Simulation summary

Task: estimate the PBE0-D3(BJ) on r2SCAN+rVV10 geometries result for one NH3 molecule in densified vitreous SiO$_2$ (in the ring of 10 Si and 10 O forming one cell's limiting constriction, whose centre lies 1.52 Å from the nearest atom of the undistorted network, shortest contact 1.79 Å for H···O) (remark: not checked against measurements; the glass is a bond-switching model; one of the path's saddles is unconfirmed, so the barrier may be too low; a lower path may be missing).
Answer: barrier to permeation (highest point of the easiest path through the glass, relative to the free gas) 0.97 eV and barrier to diffusion (highest point of the easiest path through the glass, relative to the lowest site) 1.75 eV

Q: What does r2SCAN on r2SCAN+rVV10 geometries give for one triplet O2 molecule in a-Al$_2$SiO$_5$ (bottleneck of a single cell, ring of 4 Al + 2 Si + 6 O, center 1.77 Å from nearest unperturbed host atom, min. contact O–O 2.41 Å) (remark: not checked against measurements; a learned potential made the glass; the search can miss sites where the gas takes an electron or reacts)?
A: The barrier to permeation (highest point of the easiest path through the glass, relative to the free gas) is 1.93 eV and the barrier to diffusion (highest point of the easiest path through the glass, relative to the lowest site) is 1.65 eV.

Q: What does rev-vdW-DF2 on r2SCAN+rVV10 geometries give for one Ne atom in amorphous SiOCN with 11 at.% H (Si$_{40}$O$_{40}$N$_{18}$C$_{10}$H$_{14}$ model) (bottleneck ring of one model cell (9 Si, 1 C, 3 N, 5 O), center-to-nearest-atom distance 2.07 Å in the undisturbed glass, minimum contact distance 2.28 Å (Ne···H)) (remark: not checked against measurements; the glass is a bond-switching model)?
A: The barrier to permeation (highest point of the easiest path through the glass, relative to the free gas) is 0.50 eV and the barrier to diffusion (highest point of the easiest path through the glass, relative to the lowest site) is 0.61 eV.

Q: What does r2SCAN+rVV10 give for one Ar atom in Si$_{44}$N$_{62}$H$_{26}$ supercell representing amorphous SiN:H with 20 at% H (remark: not checked against measurements; the glass is a bond-switching model)?
A: The barrier to permeation (highest point of the easiest path through the glass, relative to the free gas, median over 5 cells) is 3.18 eV, the barrier to permeation with zero-point energy (highest point of the easiest path through the glass, relative to the free gas, median over 5 cells) is 3.22 eV, the barrier to diffusion (highest point of the easiest path through the glass, relative to the lowest site, median over 5 cells) is 2.76 eV and the barrier to diffusion with zero-point energy (highest point of the easiest path through the glass, relative to the lowest site, median over 5 cells) is 2.77 eV.

Q: What does PBE0-D3(BJ) on r2SCAN+rVV10 geometries give for one He atom in amorphous organosilicate dielectric (SiCOH) averaging 0.33 methyl groups per silicon atom (simulated as Si$_{30}$C$_{10}$O$_{55}$H$_{30}$) (at the diffusion-path bottleneck for a single cell, surrounding ring of 13 Si and 13 O, nearest atom of the undisturbed glass 1.6 Å from the centre, closest gas–glass pair He–H at 2.15 Å) (remark: not checked against measurements; the glass is a bond-switching model)?
A: The barrier to permeation (highest point of the easiest path through the glass, relative to the free gas) is 0.15 eV and the barrier to diffusion (highest point of the easiest path through the glass, relative to the lowest site) is 0.19 eV.

Q: What does r2SCAN on r2SCAN+rVV10 geometries give for one NH3 molecule in carbon-doped oxide (SiCOH) with two CH3 for every three Si (amorphous Si$_{27}$C$_{18}$O$_{45}$H$_{54}$ model) (at the limiting aperture of a single model cell, centered 1.89 Å from the closest atom of the undeformed glass, with a nearest contact of 1.87 Å from diffusant H to network H) (remark: not checked against measurements; the glass is a bond-switching model; a lower path may be missing)?
A: The barrier to permeation (highest point of the easiest path through the glass, relative to the free gas) is 0.59 eV and the barrier to diffusion (highest point of the easiest path through the glass, relative to the lowest site) is 0.76 eV.

Task: estimate the r2SCAN on r2SCAN+rVV10 geometries result for one Cl2 molecule in hydrogen-free a-SiOC containing 9 at.% carbon (Si$_{42}$C$_{10}$O$_{64}$ cell) (in the ring of 9 Si and 9 O forming one cell's limiting constriction, whose centre lies 2.43 Å from the nearest atom of the undistorted network, shortest contact 2.63 Å for Cl···O) (remark: not checked against measurements; the glass is a bond-switching model; for the intact gas, which may also react with the glass).
Answer: barrier to permeation (highest point of the easiest path through the glass, relative to the free gas) 1.09 eV and barrier to diffusion (highest point of the easiest path through the glass, relative to the lowest site) 1.33 eV

Q: What does r2SCAN+rVV10 give for one CO molecule in amorphous Si:H at 10 at.% H concentration (cell composition H$_{12}$Si$_{108}$) (passing through the 16-membered silicon ring at one cell's bottleneck, centered 1.37 Å from the nearest atom of the glass before gas insertion, closest approach C to H 1.89 Å) (remark: not checked against measurements; a learned potential made the glass; for the intact gas, which may also react with the glass)?
A: The barrier to permeation (highest point of the easiest path through the glass, relative to the free gas) is 1.51 eV, the barrier to diffusion (highest point of the easiest path through the glass, relative to the lowest site) is 1.46 eV and the zero-point correction to the barrier to permeation is 0.05 eV.

Task: estimate the r2SCAN on r2SCAN+rVV10 geometries result for one triplet O2 molecule in borophosphosilicate glass with three B and two P to 14 Si (modelled as Si28B6P4O75) (at one cell's bottleneck, in a ring of 5 Si, 1 B, 1 P and 7 O atoms, centred 1.99 Å from the nearest atom of the undisturbed glass, closest contact O to O 2.50 Å) (remark: not checked against measurements; the glass is a bond-switching model; the search can miss sites where the gas takes an electron or reacts).
Answer: barrier to permeation (highest point of the easiest path through the glass, relative to the free gas) 0.71 eV and barrier to diffusion (highest point of the easiest path through the glass, relative to the lowest site) 0.74 eV

Task: estimate the r2SCAN+rVV10 result for one Ar atom in a-AlN (in a ring of 5 Al and 5 N atoms at the bottleneck of a single cell, with a closest contact of 2.21 Å (Ar–Al), centered 1.44 Å from the nearest atom in the unperturbed amorphous structure) (remark: not checked against measurements; a learned potential made the glass; bonds of the glass change; a lower path may be missing).
Answer: barrier to permeation (highest point of the easiest path through the glass, relative to the free gas) 8.13 eV, barrier to diffusion (highest point of the easiest path through the glass, relative to the lowest site) 5.16 eV and zero-point correction to the barrier to permeation 0.04 eV

Q: What does r2SCAN on r2SCAN+rVV10 geometries give for one NH3 molecule in amorphous SiBCN with 8 at.% H (Si$_{28}$B$_{24}$N$_{54}$C$_8$H$_{10}$ model) (at one cell's bottleneck, in a ring of 6 Si, 3 B, 2 C and 7 N atoms, centred 1.44 Å from the nearest atom of the undisturbed glass, closest contact N to H 1.99 Å) (remark: not checked against measurements; the glass is a bond-switching model; for the intact gas, which may also react with the glass)?
A: The barrier to permeation (highest point of the easiest path through the glass, relative to the free gas) is 0.87 eV.

Q: What does r2SCAN on r2SCAN+rVV10 geometries give for one CO2 molecule in hydrogenated amorphous silicon carbonitride (SiCN:H) with 39% H (modelled as Si36N22C28H54) (at one cell's bottleneck, centred 2.18 Å from the nearest atom of the undisturbed glass, closest contact O to H 2.37 Å) (remark: not checked against measurements; the glass is a bond-switching model; for the intact gas, which may also react with the glass; the top is approximate, as no saddle converged)?
A: The barrier to permeation (highest point of the easiest path through the glass, relative to the free gas) is 0.18 eV and the barrier to diffusion (highest point of the easiest path through the glass, relative to the lowest site) is 0.35 eV.

Task: estimate the r2SCAN on r2SCAN+rVV10 geometries result for one He atom in amorphous sp² network of BN (in the ring of 7 B and 7 N forming one cell's limiting constriction, whose centre lies 1.7 Å from the nearest atom of the undistorted network, shortest contact 2.19 Å for He···N) (remark: not checked against measurements; the glass is a bond-switching model).
Answer: barrier to permeation (highest point of the easiest path through the glass, relative to the free gas) 1.11 eV and barrier to diffusion (highest point of the easiest path through the glass, relative to the lowest site) 1.12 eV

Q: What does PBE0-D3(BJ) on r2SCAN+rVV10 geometries give for one NH3 molecule in P-doped silica glass (PSG, atomic P/Si = 1/8, Si$_{32}$P$_4$O$_{74}$ supercell) (diffusion bottleneck of a single cell, ring with 11 Si, 1 P and 12 O, center 1.79 Å from the nearest atom of the guest-free host, shortest contact d(N–Si) = 1.94 Å) (remark: not checked against measurements; the glass is a bond-switching model)?
A: The barrier to permeation (highest point of the easiest path through the glass, relative to the free gas) is 0.09 eV and the barrier to diffusion (highest point of the easiest path through the glass, relative to the lowest site) is 0.77 eV.

Task: estimate the PBE0-D3(BJ) on r2SCAN+rVV10 geometries result for one Ar atom in SiO$_2$ glass with six Si atoms per OH group (represented by Si$_{36}$O$_{75}$H$_6$) (in the ring of 12 Si and 12 O forming one cell's limiting constriction, whose centre lies 2.28 Å from the nearest atom of the undistorted network, shortest contact 2.77 Å for Ar···O) (remark: not checked against measurements; the glass is a bond-switching model).
Answer: barrier to permeation (highest point of the easiest path through the glass, relative to the free gas) 0.47 eV and barrier to diffusion (highest point of the easiest path through the glass, relative to the lowest site) 0.74 eV

Task: estimate the rev-vdW-DF2 on r2SCAN+rVV10 geometries result for one He atom in a-HfO$_2$ (remark: not checked against measurements; a learned potential made the glass; in some cells the top is approximate, as no saddle converged).
Answer: barrier to permeation (highest point of the easiest path through the glass, relative to the free gas, median over 5 cells) 2.14 eV and barrier to diffusion (highest point of the easiest path through the glass, relative to the lowest site, median over 5 cells) 1.57 eV

Task: estimate the r2SCAN+rVV10 result for one H2O molecule in a-C:H with 36 at.% H (modeled as C$_{96}$H$_{54}$) (passing through one cell's bottleneck, a ring of 28 C, centre 1.41 Å from the closest atom of the undisturbed matrix, closest approach of H to C 1.91 Å) (remark: not checked against measurements; the glass is a bond-switching model; for the intact gas, which may also react with the glass).
Answer: barrier to permeation (highest point of the easiest path through the glass, relative to the free gas) 0.95 eV, barrier to diffusion (highest point of the easiest path through the glass, relative to the lowest site) 1.41 eV and zero-point correction to the barrier to permeation 0.09 eV

Q: What does PBE0-D3(BJ) on r2SCAN+rVV10 geometries give for one Ar atom in a-GeS$_2$ (remark: not checked against measurements; a learned potential made the glass; in some cells the top is approximate, as no saddle converged, or what the saddle joins is unconfirmed, or the barrier is only a lower bound for its path)?
A: The barrier to permeation (highest point of the easiest path through the glass, relative to the free gas, median over 5 cells) is 0.48 eV and the barrier to diffusion (highest point of the easiest path through the glass, relative to the lowest site, median over 5 cells) is 0.71 eV.

Q: What does PBE0-D3(BJ) on r2SCAN+rVV10 geometries give for one NO molecule in organosilicate glass (SiCOH) with CH2 as a quarter of its bridges (modelled as Si32C16O48H32) (at one cell's bottleneck, in a ring of 10 Si, 3 C and 7 O atoms, centred 1.62 Å from the nearest atom of the undisturbed glass, closest contact O to H 2.10 Å) (remark: not checked against measurements; the glass is a bond-switching model; the search can miss sites where the gas takes an electron or reacts)?
A: The barrier to permeation (highest point of the easiest path through the glass, relative to the free gas) is 0.65 eV and the barrier to diffusion (highest point of the easiest path through the glass, relative to the lowest site) is 0.95 eV.

Q: What does rev-vdW-DF2 on r2SCAN+rVV10 geometries give for one triplet O2 molecule in a-SiCN:H (21 at.% H, Si$_{46}$N$_{32}$C$_{26}$H$_{28}$) (site: bottleneck of one cell, ring atoms: 11 Si, 7 C, 4 N, center to nearest atom of undisturbed glass: 1.83 Å, closest contact: O–H 1.95 Å) (remark: not checked against measurements; the glass is a bond-switching model; the search can miss sites where the gas takes an electron or reacts; for the intact gas, which may also react with the glass)?
A: The barrier to permeation (highest point of the easiest path through the glass, relative to the free gas) is 0.45 eV and the barrier to diffusion (highest point of the easiest path through the glass, relative to the lowest site) is 0.72 eV.

Q: What does r2SCAN+rVV10 give for one triplet O2 molecule in methyl-terminated OSG (SiCOH) with Me/Si = 1.0 (Si$_{22}$C$_{22}$O$_{33}$H$_{66}$ cell) (remark: not checked against measurements; the glass is a bond-switching model; the search can miss sites where the gas takes an electron or reacts; in some cells a lower path may be missing, or what the saddle joins is unconfirmed, or the barrier is only a lower bound for its path, or the top is approximate, as no saddle converged, or the gas only turns or shifts at the saddle, or one of the path's saddles is unconfirmed, so the barrier may be too low)?
A: The barrier to permeation (highest point of the easiest path through the glass, relative to the free gas, median over 5 cells) is 0.07 eV, the barrier to permeation with zero-point energy (highest point of the easiest path through the glass, relative to the free gas, median over 5 cells) is 0.09 eV, the barrier to diffusion (highest point of the easiest path through the glass, relative to the lowest site, median over 5 cells) is 0.32 eV and the barrier to diffusion with zero-point energy (highest point of the easiest path through the glass, relative to the lowest site, median over 5 cells) is 0.32 eV.

Task: estimate the rev-vdW-DF2 on r2SCAN+rVV10 geometries result for one Ne atom in amorphous Si3N4 (at one cell's bottleneck, in a ring of 5 Si and 5 N atoms, centred 1.28 Å from the nearest atom of the undisturbed glass, closest contact Ne to Si 2.08 Å) (remark: not checked against measurements; a learned potential made the glass; bonds of the glass change).
Answer: barrier to permeation (highest point of the easiest path through the glass, relative to the free gas) 4.55 eV and barrier to diffusion (highest point of the easiest path through the glass, relative to the lowest site) 4.34 eV

Task: estimate the r2SCAN+rVV10 result for one Ne atom in amorphous Al2O3 (at one cell's bottleneck, in a ring of 5 Al and 5 O atoms, centred 1.82 Å from the nearest atom of the undisturbed glass, closest contact Ne to Al 2.01 Å) (remark: not checked against measurements; a learned potential made the glass).
Answer: barrier to permeation (highest point of the easiest path through the glass, relative to the free gas) 2.57 eV, barrier to diffusion (highest point of the easiest path through the glass, relative to the lowest site) 2.50 eV and zero-point correction to the barrier to permeation 0.05 eV

Task: estimate the PBE0-D3(BJ) on r2SCAN+rVV10 geometries result for one CO2 molecule in a-Si$_4$O$_5$N$_2$ (remark: not checked against measurements; a learned potential made the glass; for the intact gas, which may also react with the glass).
Answer: barrier to permeation (highest point of the easiest path through the glass, relative to the free gas, median over 5 cells) 1.58 eV and barrier to diffusion (highest point of the easiest path through the glass, relative to the lowest site, median over 5 cells) 2.03 eV